- Zr4Nb4Ni in I4/mmm: HSE06 hybrid DFT (remark: doubtful: the cell and its end members may not have kept one structure) energy of mixing ΔE<sub>mix</sub> (reference states: Zr<sub>8</sub>Ni and Nb<sub>8</sub>Ni, both in space group I4/mmm) 142.7 meV per atom
- Zr<sub>7</sub>NbNi in Fmm2: r2SCAN meta-GGA (remark: doubtful: the cell and its end members may not have kept one structure) energy of mixing ΔE<sub>mix</sub> (reference states: Zr<sub>8</sub>Ni and Nb<sub>8</sub>Ni, both in space group I4/mmm) 46.97 meV per atom